DFT results

formula & space group & method & elastic constant C$_{44}$ [GPa] & elastic constant C$_{55}$ [GPa] & elastic constant C$_{66}$ [GPa] & elastic constant C$_{15}$ [GPa] & elastic constant C$_{25}$ [GPa] & elastic constant C$_{35}$ [GPa] \\
\hline
C$_7$H$_3$Cl$_2$N & #12 & r2SCAN+rVV10 & 2.2 & 5.6 & 12.6 & -4.0 & -2.1 & 1.3 \\